Relaxed structures from a DFT study of one Ar atom in amorphous La2Si2O7

They can include metastable forms, forms that only their symmetry keeps from distorting, and reference structures, such as a clean host or a free molecule. Many lattices were held, and may come from another functional. Learned potentials proposed many of the starting structures, and made any amorphous part.

A cell of the film with one added Ar (1 Ar, 20 La, 70 O and 20 Si atoms), relaxed in r2SCAN+rVV10:
111
Lattice="11.7821 0.0593 0.1088 0.0528 11.2827 -0.2407 0.106 -0.2413 11.6377" pbc="T T T"
O 0.185 0.693 0.155
O 0.807 3.233 0.223
O 10.866 5.453 0.167
O 2.337 9.753 0.282
O 2.775 1.404 0.528
O 7.579 8.517 0.542
Si 9.532 4.752 0.746
O 2.215 6.063 0.658
La 6.324 6.381 0.668
La 10.422 7.979 0.821
Si 3.796 9.26 0.864
O 7.176 1.405 1.027
O 9.764 10.241 0.984
Si 6.097 2.64 1.14
O 8.586 5.934 1.281
O 4.661 10.387 1.63
O 6.495 4.049 1.758
O 9.882 3.795 2.02
O 4.485 5.9 2.043
Si 3.046 6.58 2.028
O 3.375 8.168 1.966
Si 3.201 1.818 2.078
O 4.874 1.928 2.086
O 0.152 8.876 2.128
La 0.698 4.447 2.232
La 0.251 11.14 2.181
O 9.536 1.133 2.527
O 2.786 3.323 2.451
La 7.952 10.554 2.617
O 2.636 0.645 3.032
Si 10.072 2.518 3.113
O 10.857 6.385 3.08
O 11.68 2.414 3.16
O 2.101 6.169 3.239
La 4.772 4.247 3.653
La 8.948 5.488 3.843
O 6.635 6.231 3.851
O 6.197 8.922 3.963
La 4.295 10.469 3.962
O 6.372 0.432 4.199
La 0.494 7.915 4.154
O 9.325 3.146 4.385
O 9.074 10.145 4.503
O 0.376 10.761 4.527
Si 6.713 7.604 4.698
O 2.851 8.701 4.7
O 6.579 3.107 4.821
O 8.37 7.693 4.983
O 4.415 1.607 5.203
Si 6.09 1.635 5.226
O 2.54 3.489 5.321
Si 9.176 9.028 5.647
O 4.561 5.261 5.709
Ar 11.578 2.57 5.925
O 0.579 6.231 5.864
Si 0.944 11.096 5.944
Si 3.15 2.232 6.05
O 10.687 8.631 6.039
O 2.201 0.847 6.192
O 9.79 5.327 6.227
O 6.108 7.351 6.255
Si 2.908 8.851 6.294
La 8.452 3.166 6.623
O 6.614 1.349 6.724
Si 5.63 5.834 6.736
O 1.526 9.723 6.665
O 4.142 9.803 6.744
Si 11.203 5.714 6.944
La 2.479 5.218 6.994
O 6.963 4.988 7.089
O 8.391 9.208 7.075
O 2.862 7.553 7.221
O 9.307 1.142 7.382
O 11.8 0.301 7.618
O 3.633 2.591 7.574
O 0.257 4.473 7.595
La 7.491 11.112 8.026
O 4.847 5.934 8.164
La 8.428 6.662 8.246
O 10.8 6.753 8.162
Si 10.474 0.829 8.437
La 3.06 0.298 8.529
La 11.346 8.966 8.457
O 9.33 4.41 8.836
La 4.641 8.282 8.851
O 10.001 10.817 9.047
O 5.205 10.895 9.07
O 7.452 2.551 9.215
O 2.229 9.645 9.295
La 5.178 3.752 9.392
O 10.716 1.944 9.548
O 6.907 8.041 9.542
O 2.336 4.838 9.656
O 1.794 1.644 9.831
Si 8.259 3.789 9.873
La 11.811 3.963 9.898
O 9.376 8.162 10.095
O 7.191 4.984 10.217
O 2.714 7.37 10.28
O 7.73 10.375 10.502
O 0.309 8.384 10.622
Si 7.942 8.742 10.634
Si 1.855 8.763 10.587
Si 2.966 5.815 10.767
O 4.549 5.537 10.867
O 4.839 8.648 11.248
O 5.476 2.442 11.302
O 9.044 3.425 11.293
Si 1.442 1.532 11.4
La 5.539 -0.083 11.517
La 9.619 0.584 11.598

A cell of the film with one added Ar (1 Ar, 20 La, 70 O and 20 Si atoms), relaxed in r2SCAN+rVV10:
111
Lattice="11.7821 0.0593 0.1088 0.0528 11.2827 -0.2407 0.106 -0.2413 11.6377" pbc="T T T"
O 7.313 8.19 0.042
O 0.279 0.793 0.175
O 0.856 3.344 0.169
O 10.862 5.425 0.235
O 2.286 9.612 0.266
O 2.851 1.476 0.475
O 2.184 6.098 0.528
Si 3.873 9.291 0.624
La 10.362 8.025 0.728
O 10.209 10.221 0.701
La 6.274 6.191 0.759
Si 9.571 4.71 0.869
O 7.274 1.497 0.967
Si 6.177 2.659 1.223
O 8.602 5.868 1.43
O 3.857 7.946 1.501
O 4.628 10.404 1.486
Si 3.105 6.551 1.853
Si 3.258 1.839 2.046
O 6.605 4.003 1.959
O 4.38 5.609 1.985
La 0.481 11 2.013
O 4.944 1.885 2.127
O 0.156 8.74 2.123
O 9.917 3.733 2.155
La 0.771 4.514 2.195
O 2.842 3.332 2.432
Ar 7.788 9.711 2.41
O 9.894 1.042 2.631
O 2.688 0.648 2.969
O 0.176 2.473 3.085
O 2.121 6.393 3.1
Si 10.374 2.486 3.189
O 10.834 6.133 3.373
La 4.763 4.205 3.728
La 4.53 10.609 3.841
La 8.806 5.29 3.902
O 6.468 6.085 3.871
La 0.372 7.806 4.125
O 5.659 8.66 4.231
O 2.641 9.133 4.411
O 6.65 0.56 4.47
O 9.575 2.804 4.572
La 9.111 0.192 4.774
Si 6.482 7.434 4.76
O 8.14 7.62 4.839
O 10.13 9.283 4.825
O 11.678 0.162 4.877
O 6.779 3.246 4.936
O 4.507 1.845 5.16
O 2.497 3.61 5.262
Si 6.171 1.809 5.361
O 4.54 5.164 5.824
Si 8.941 8.726 5.758
O 2.247 0.936 5.974
Si 3.134 2.348 5.971
Si 2.725 9.09 6.016
Si 0.803 0.129 6.055
O 7.954 9.974 6.074
O 0.311 6.523 6.209
O 9.629 5.312 6.378
O 6.182 7.148 6.402
O 1.27 9.894 6.414
O 3.954 9.977 6.615
La 8.493 3.204 6.847
O 2.752 7.697 6.818
O 6.582 1.583 6.91
Si 5.542 5.721 6.92
La 2.388 5.299 6.97
Si 11.091 5.565 7.088
O 9.476 8.074 7.113
O 9.415 1.065 7.165
O 0.165 4.163 7.313
O 0.196 0.739 7.448
O 3.544 2.651 7.523
O 6.734 4.772 7.476
La 7.43 11.124 8.05
O 4.617 6.011 8.222
Si 10.541 0.799 8.346
La 11.363 8.639 8.446
La 2.941 0.392 8.454
La 8.411 6.46 8.468
O 10.862 6.271 8.572
La 4.574 8.435 8.556
O 10.163 10.648 8.728
O 9.27 4.209 8.947
O 6.969 8.445 9.012
O 5.122 -0.099 9.2
O 2.161 9.636 9.211
O 7.507 2.312 9.404
La 5.173 3.653 9.396
O 10.554 1.853 9.548
O 2.214 4.905 9.531
O 1.787 1.763 9.809
La 11.749 3.938 9.823
Si 8.247 3.594 10.046
O 9.36 8.15 10.005
O 2.833 7.377 10.136
O 7.19 4.814 10.338
Si 7.875 8.762 10.373
O 0.368 8.188 10.546
Si 1.879 8.696 10.493
O 7.804 10.403 10.478
Si 2.957 5.807 10.641
O 4.505 5.41 10.831
O 4.767 9.029 10.858
Si 1.503 1.64 11.391
O 5.503 2.593 11.422
O 9.094 3.358 11.439
La 5.623 0.027 11.473
La 9.623 0.543 11.683

A cell of the film with one added Ar (1 Ar, 20 La, 70 O and 20 Si atoms), relaxed in r2SCAN+rVV10:
111
Lattice="11.7821 0.0593 0.1088 0.0528 11.2827 -0.2407 0.106 -0.2413 11.6377" pbc="T T T"
O 10.793 5.493 0.105
O 0.253 0.735 0.196
O 0.832 3.306 0.221
O 2.459 9.795 0.348
O 7.613 8.492 0.396
O 2.802 1.436 0.56
Si 9.513 4.756 0.749
O 2.172 6.148 0.688
La 6.294 6.38 0.693
La 10.445 7.968 0.895
Si 3.924 9.261 0.891
O 7.197 1.397 1.01
O 9.778 10.229 0.989
Si 6.117 2.63 1.153
O 8.559 5.914 1.338
O 4.825 10.367 1.653
O 6.51 4.05 1.754
O 9.957 3.799 2.002
O 3.495 8.187 2.013
Si 3.249 1.808 2.103
O 4.918 1.926 2.129
O 4.427 5.861 2.052
Si 3.026 6.625 2.062
O 0.253 8.85 2.13
La 0.385 11.116 2.165
La 0.741 4.442 2.299
O 9.574 1.179 2.489
O 2.81 3.303 2.486
La 7.986 10.464 2.544
O 2.713 0.598 3.035
Si 10.156 2.536 3.121
O 10.826 6.379 3.081
O 11.756 2.388 3.22
O 2.06 6.26 3.271
La 4.799 4.231 3.655
La 8.901 5.469 3.832
O 6.54 6.183 3.873
O 6.239 8.863 3.975
O 9.358 9.218 3.956
La 4.328 10.425 4
O 6.433 0.373 4.224
La 0.316 7.931 4.195
O 9.495 3.233 4.418
O 0.329 10.755 4.534
O 6.692 3.082 4.731
O 2.66 8.817 4.75
Si 6.592 7.526 4.774
O 4.463 1.688 5.133
Ar 9.416 0.539 5.242
Si 6.138 1.64 5.178
O 2.49 3.497 5.266
O 8.178 7.417 5.342
Si 9.075 8.829 5.513
O 4.542 5.107 5.779
O 0.521 6.13 5.83
Si 3.161 2.264 5.979
Si 0.861 -0.021 6.139
O 2.268 0.85 6.062
O 5.811 7.354 6.246
O 9.736 5.307 6.276
O 10.438 8.459 6.305
Si 2.728 8.931 6.346
O 8.112 9.701 6.461
La 8.428 3.205 6.638
O 6.615 1.419 6.705
Si 5.543 5.813 6.794
O 4.04 9.788 6.776
O 1.41 9.924 6.775
Si 11.214 5.512 6.923
La 2.425 5.191 6.955
O 6.932 5.063 7.13
O 2.59 7.625 7.26
O 11.774 0.825 7.371
O 0.198 4.132 7.395
O 3.607 2.609 7.52
O 9.227 1.373 7.784
La 7.42 -0.12 8.245
O 4.716 5.936 8.191
La 8.548 6.607 8.185
O 10.984 6.458 8.276
La 3.042 0.349 8.5
Si 10.583 0.901 8.502
La 11.518 8.756 8.529
La 4.626 8.316 8.802
O 9.264 4.367 8.855
O 10.317 10.724 8.906
O 5.187 10.928 9.051
O 7.276 2.648 9.26
O 6.981 8.187 9.322
La 5.092 3.739 9.439
O 2.267 9.696 9.363
O 10.856 1.882 9.744
O 2.242 4.935 9.66
La 11.779 4.019 9.849
O 1.894 1.708 9.864
Si 8.162 3.828 9.911
O 9.439 8.151 9.977
O 7.157 5.075 10.247
O 2.763 7.426 10.315
O 7.841 10.409 10.443
Si 8.004 8.759 10.505
O 0.381 8.427 10.744
Si 1.924 8.821 10.669
Si 2.923 5.858 10.792
O 4.488 5.493 10.913
O 4.92 8.626 11.245
O 5.451 2.428 11.341
O 8.967 3.437 11.315
Si 1.483 1.602 11.421
La 5.59 -0.075 11.482
La 9.696 0.598 11.61

A cell of the film with one added Ar (1 Ar, 20 La, 70 O and 20 Si atoms), relaxed in r2SCAN+rVV10:
111
Lattice="11.7821 0.0593 0.1088 0.0528 11.2827 -0.2407 0.106 -0.2413 11.6377" pbc="T T T"
O 10.88 5.485 0.141
O 0.198 0.734 0.151
O 0.842 3.269 0.201
O 2.358 9.78 0.276
O 2.793 1.428 0.516
O 7.609 8.549 0.542
La 6.339 6.423 0.627
Si 9.548 4.783 0.724
O 2.236 6.092 0.658
La 10.449 8.014 0.796
Si 3.806 9.274 0.872
O 7.19 1.435 1.006
O 9.78 10.27 0.978
Si 6.106 2.668 1.117
O 8.6 5.963 1.26
O 4.678 10.405 1.624
O 6.498 4.082 1.728
O 9.903 3.823 1.995
O 4.518 5.965 2.031
Si 3.064 6.614 2.028
O 3.348 8.212 1.993
Si 3.22 1.844 2.065
O 4.893 1.952 2.07
O 0.166 8.907 2.111
La 0.721 4.471 2.217
La 0.277 11.173 2.169
O 2.81 3.351 2.436
O 9.548 1.161 2.518
La 7.975 10.581 2.625
O 2.653 0.673 3.02
O 11.693 2.444 3.147
Si 10.086 2.549 3.094
O 10.886 6.412 3.051
O 2.134 6.175 3.241
La 4.792 4.288 3.632
La 8.975 5.525 3.819
O 6.661 6.25 3.858
O 6.204 8.942 3.964
La 4.302 10.484 3.953
La 0.527 7.938 4.132
O 6.372 0.457 4.174
O 9.332 3.183 4.36
O 0.41 10.781 4.515
O 9.054 10.215 4.551
Si 6.734 7.629 4.696
O 2.861 8.723 4.707
O 6.577 3.127 4.807
O 8.394 7.737 4.962
O 4.417 1.621 5.194
Si 6.091 1.653 5.209
O 2.551 3.52 5.304
Si 9.201 9.057 5.647
O 4.569 5.309 5.687
O 0.581 6.255 5.843
Ar 11.581 2.597 5.912
Si 0.957 11.122 5.94
Si 3.158 2.264 6.036
O 10.723 8.664 5.994
O 2.203 0.886 6.194
O 9.793 5.349 6.204
O 6.148 7.371 6.26
Si 2.92 8.879 6.3
La 8.454 3.19 6.594
O 6.622 1.359 6.703
Si 5.638 5.858 6.726
O 1.548 9.761 6.678
O 4.165 9.825 6.738
Si 11.204 5.739 6.922
La 2.486 5.25 6.976
O 6.956 4.992 7.088
O 8.463 9.198 7.107
O 2.869 7.581 7.225
O 9.31 1.181 7.376
O 11.79 0.318 7.598
O 3.651 2.633 7.555
O 0.264 4.505 7.58
La 7.508 11.131 8.011
O 10.789 6.78 8.135
O 4.851 5.96 8.151
La 8.422 6.671 8.244
Si 10.479 0.862 8.426
La 11.307 8.994 8.428
La 3.103 0.332 8.513
O 9.34 4.422 8.81
La 4.648 8.302 8.858
O 9.993 10.857 9.04
O 5.245 10.912 9.062
O 7.461 2.565 9.206
O 2.343 9.678 9.298
La 5.19 3.775 9.372
O 10.739 1.969 9.539
O 2.343 4.862 9.648
O 6.918 8.048 9.56
O 1.814 1.657 9.815
Si 8.272 3.805 9.851
La 11.826 3.986 9.881
O 9.394 8.19 10.084
O 7.208 5.008 10.189
O 2.711 7.389 10.274
O 7.743 10.397 10.492
O 0.329 8.473 10.58
Si 1.886 8.805 10.567
Si 7.961 8.767 10.631
Si 2.974 5.837 10.76
O 4.557 5.553 10.851
O 5.481 2.456 11.281
O 9.06 3.453 11.273
O 4.856 8.614 11.277
Si 1.464 1.56 11.386
La 5.555 -0.065 11.513
La 9.63 0.612 11.591

A cell of the film with one added Ar (1 Ar, 20 La, 70 O and 20 Si atoms), relaxed in r2SCAN+rVV10:
111
Lattice="11.7821 0.0593 0.1088 0.0528 11.2827 -0.2407 0.106 -0.2413 11.6377" pbc="T T T"
O 0.697 3.302 0.131
O 6.702 8.476 0.07
O 0.079 0.732 0.222
O 10.855 5.517 0.256
O 2.098 9.489 0.292
Si 3.741 9.398 0.418
O 2.288 5.83 0.468
O 2.542 1.403 0.769
La 6.154 6.304 0.79
Si 9.537 4.791 0.853
O 3.999 7.862 0.859
La 10.297 8.028 0.859
O 7.304 1.578 1.051
O 9.018 10.104 1.086
Si 6.138 2.69 1.209
O 8.552 5.965 1.35
O 4.433 10.387 1.452
Si 3.021 6.8 1.644
O 6.469 4.113 1.822
La 0.734 4.646 2.02
O 4.92 1.946 2.147
Si 3.239 1.939 2.167
O 9.943 3.867 2.157
O 2.838 3.462 2.448
O 4.175 5.964 2.357
O 1.716 7.3 2.37
O 11.296 9.462 2.388
La 0.659 0.082 2.451
O 9.873 1.158 2.642
O 0.194 2.521 2.98
O 2.819 0.814 3.248
Si 10.377 2.592 3.196
O 10.819 6.468 3.178
La 8.715 10.606 3.253
La 4.86 4.193 3.689
O 6.567 6.084 3.832
O 6 8.722 3.903
La 4.548 10.529 3.859
La 8.948 5.457 3.959
La 0.269 8.226 4.106
O 6.655 0.457 4.216
Ar 2.104 5.78 4.494
O 0.38 11.069 4.546
O 9.765 3.146 4.567
O 2.882 8.914 4.578
O 6.882 3.133 4.664
Si 6.531 7.454 4.689
O 9.992 9.367 4.911
O 8.157 7.604 5.034
O 4.66 1.681 5.217
Si 6.341 1.714 5.188
O 2.513 3.265 5.436
O 4.644 4.855 5.847
Si 8.817 8.876 5.894
O 7.681 9.999 6
Si 3.314 2.085 6.093
Si 1.011 -0.108 6.193
O 2.499 0.63 6.21
O 0.094 6.979 6.237
O 5.926 7.141 6.229
Si 2.853 8.816 6.183
O 9.697 5.443 6.375
O 1.391 9.627 6.515
O 6.824 1.588 6.727
La 8.722 3.131 6.686
Si 5.669 5.6 6.801
O 2.86 7.389 6.932
O 4.055 9.676 6.896
Si 11.131 5.806 7.068
O 0.259 4.424 7.247
O 7.031 4.841 7.184
La 2.577 4.929 7.151
O 9.309 8.384 7.339
O 9.495 1.081 7.448
O 0.275 0.504 7.512
O 3.698 2.475 7.635
La 7.471 -0.108 8.209
O 4.837 5.737 8.197
La 11.413 8.699 8.402
Si 10.677 0.785 8.515
La 8.434 6.448 8.493
O 10.848 6.369 8.611
La 4.605 8.067 8.612
La 3.1 0.162 8.715
O 9.357 4.169 8.898
O 6.895 8.345 9.047
O 10.306 10.708 9.068
O 1.885 9.461 9.217
O 5.295 0.503 9.278
La 5.334 3.322 9.337
O 7.597 2.285 9.488
O 2.302 4.696 9.542
O 10.819 1.923 9.633
La 11.695 4.067 9.816
O 1.88 1.564 9.935
Si 8.323 3.619 10.018
O 2.728 7.223 10.15
O 7.255 4.823 10.272
O 7.775 10.397 10.348
O 9.12 7.971 10.355
Si 1.726 8.531 10.518
Si 7.69 8.746 10.463
Si 3.043 5.641 10.608
O 0.206 8.058 10.64
O 4.358 9.498 10.553
O 4.605 5.344 10.776
Si 1.337 1.57 11.436
O 5.436 2.477 11.432
O 9.156 3.397 11.428
La 5.74 0.008 11.498
La 9.553 0.476 11.693

A cell of the film (20 La, 70 O and 20 Si atoms), relaxed in r2SCAN+rVV10:
110
Lattice="11.7821 0.0593 0.1088 0.0528 11.2827 -0.2407 0.106 -0.2413 11.6377" pbc="T T T"
O 5.504 2.823 0.024
O 0.224 0.89 0.237
La 6.345 5.664 0.336
O 2.219 9.91 0.287
O 0.794 3.464 0.355
O 2.801 1.601 0.612
Si 9.547 4.835 0.746
Si 3.796 9.553 0.655
O 2.237 6.186 0.752
O 7.225 1.222 1.27
O 8.582 6.011 1.346
La 10.599 7.994 1.272
O 9.994 10.266 1.325
O 4.698 10.628 1.433
Si 6.224 2.498 1.454
O 3.641 8.309 1.705
O 4.686 5.983 1.934
O 10.082 3.959 2.021
Si 3.264 6.745 1.972
Si 3.305 1.902 2.149
O 6.726 3.909 2.055
La 0.403 11.218 2.206
O 0.506 8.892 2.287
O 4.954 1.947 2.399
O 2.977 3.45 2.457
La 0.918 4.52 2.481
O 9.634 1.298 2.584
La 8.234 10.752 2.849
O 2.651 0.752 3.077
Si 10.239 2.682 3.114
O 11.149 6.38 3.11
O 0.042 2.422 3.165
O 2.448 6.381 3.302
O 9.325 8.424 3.644
La 4.875 4.364 3.662
La 9.04 5.737 3.846
La 4.387 10.521 3.798
O 6.789 6.363 4.301
La 0.71 7.959 4.3
O 6.423 0.432 4.381
O 9.527 3.372 4.379
O 6.106 8.995 4.452
O 0.196 10.74 4.546
O 6.611 3.102 4.817
O 3.046 8.888 4.868
O 2.391 3.455 5.171
Si 6.624 7.692 5.204
Si 9.308 8.889 5.208
O 8.822 10.437 5.226
O 4.399 1.66 5.278
Si 6.047 1.692 5.313
O 4.512 5.123 5.75
Si 2.997 2.217 5.949
O 0.509 6.143 5.909
Si 0.898 11.102 5.899
O 2.199 0.752 6.024
O 8.096 8.012 5.961
O 10.626 8.594 6.085
O 9.704 5.353 6.305
La 8.509 3.18 6.435
Si 2.939 8.902 6.477
O 5.796 7.26 6.611
O 1.447 9.705 6.636
O 6.629 1.484 6.818
Si 5.554 5.616 6.849
O 7.004 4.96 7.002
La 2.428 5.094 6.956
Si 11.19 5.488 6.96
O 2.776 7.496 7.244
O 4.063 9.761 7.27
La 7.787 10.918 7.309
O 0.13 0.492 7.449
O 9.434 1.297 7.354
O 0.141 4.07 7.375
O 3.262 2.651 7.503
O 4.712 5.511 8.228
Si 10.542 0.843 8.428
O 10.91 6.336 8.361
La 11.344 8.715 8.432
La 8.463 6.106 8.474
La 2.745 0.329 8.602
O 10.021 10.71 8.782
O 9.165 3.831 8.867
La 4.709 7.912 8.91
O 6.713 9.54 8.96
O 9.086 8.285 9.201
O 1.669 9.765 9.324
O 4.689 1.006 9.474
La 4.485 3.304 9.645
O 10.819 1.763 9.704
O 2.178 4.956 9.734
La 11.745 3.946 9.849
O 7.873 1.556 9.929
O 6.88 4.186 9.898
O 1.867 1.994 9.972
Si 8.154 3.152 9.976
Si 7.737 8.739 9.997
O 7.007 7.276 10.259
O 2.531 7.53 10.326
Si 1.613 8.89 10.665
O 4.414 5.765 10.802
Si 2.816 5.978 10.806
O 11.873 8.466 10.928
O 4.649 9.171 10.868
La 5.926 0.032 11.091
O 7.957 9.782 11.21
Si 1.464 1.776 11.534
O 8.889 3.467 11.456
La 9.679 0.417 11.569
O 10.799 5.359 11.566

A cell of the film (20 La, 70 O and 20 Si atoms), relaxed in r2SCAN+rVV10:
110
Lattice="11.7821 0.0593 0.1088 0.0528 11.2827 -0.2407 0.106 -0.2413 11.6377" pbc="T T T"
O 0.202 0.73 0.192
O 0.795 3.286 0.228
O 10.836 5.448 0.227
O 2.432 9.775 0.331
O 7.639 8.431 0.376
O 2.782 1.436 0.521
O 2.173 6.117 0.661
La 6.298 6.342 0.712
Si 9.53 4.714 0.826
La 10.407 7.959 0.881
Si 3.906 9.264 0.871
O 7.215 1.379 1.049
O 9.778 10.247 0.961
Si 6.123 2.609 1.153
O 8.555 5.874 1.37
O 4.793 10.369 1.648
O 6.497 4.026 1.769
Si 3.017 6.603 2.034
O 3.506 8.153 1.96
Si 3.222 1.802 2.074
O 4.897 1.902 2.092
O 9.9 3.745 2.102
O 4.413 5.829 2.052
O 0.189 8.828 2.147
La 0.293 11.102 2.195
La 0.715 4.437 2.295
O 2.797 3.3 2.461
O 9.591 1.105 2.649
La 7.986 10.567 2.582
O 2.682 0.599 3.008
O 10.764 6.383 3.149
O 11.776 2.385 3.238
Si 10.171 2.482 3.231
O 2.032 6.264 3.238
La 4.781 4.22 3.661
La 8.865 5.413 3.881
O 6.548 6.213 3.856
O 6.219 8.905 3.969
La 4.329 10.482 3.995
O 9.371 9.564 4.088
La 0.307 7.917 4.209
O 6.471 0.419 4.304
O 9.529 3.138 4.547
O 0.233 10.82 4.558
O 6.717 3.136 4.748
Si 6.619 7.567 4.741
O 2.683 8.837 4.698
O 4.477 1.743 5.118
Si 6.153 1.706 5.22
O 8.236 7.521 5.213
O 2.487 3.507 5.27
Si 9.078 8.954 5.551
O 4.56 5.127 5.776
O 0.547 6.133 5.837
O 2.293 0.828 6.018
Si 3.156 2.265 5.974
Si 0.871 -0.027 6.132
O 5.892 7.356 6.244
O 9.751 5.341 6.282
O 10.42 8.491 6.337
Si 2.76 8.928 6.297
O 8.067 9.661 6.583
La 8.484 3.198 6.698
O 4.047 9.812 6.748
O 1.418 9.88 6.715
O 6.575 1.521 6.767
Si 5.572 5.823 6.788
Si 11.233 5.535 6.934
La 2.445 5.186 6.977
O 6.953 5.065 7.151
O 2.664 7.612 7.203
O 0.137 0.726 7.372
O 9.339 1.189 7.392
O 0.19 4.144 7.412
O 3.585 2.593 7.522
La 8.573 6.689 8.099
O 4.741 5.94 8.186
La 7.422 -0.053 8.254
O 11.012 6.501 8.268
Si 10.561 0.886 8.398
La 2.986 0.348 8.501
La 11.51 8.804 8.536
La 4.635 8.33 8.775
O 9.285 4.46 8.903
O 10.254 10.764 8.91
O 5.152 10.949 9.044
O 7.46 2.566 9.243
O 6.966 8.124 9.332
O 2.204 9.671 9.342
La 5.171 3.738 9.416
O 10.662 1.948 9.601
O 2.237 4.919 9.64
O 1.779 1.695 9.845
Si 8.232 3.806 9.942
La 11.762 4.01 9.864
O 9.437 8.166 9.944
O 7.126 4.949 10.312
O 2.78 7.409 10.298
O 7.806 10.378 10.434
Si 7.99 8.729 10.492
O 0.372 8.37 10.744
Si 1.91 8.785 10.657
Si 2.933 5.834 10.77
O 4.495 5.461 10.897
O 4.909 8.678 11.212
O 5.511 2.404 11.31
O 9.035 3.414 11.347
Si 1.442 1.586 11.418
La 5.584 -0.095 11.474
La 9.682 0.581 11.566
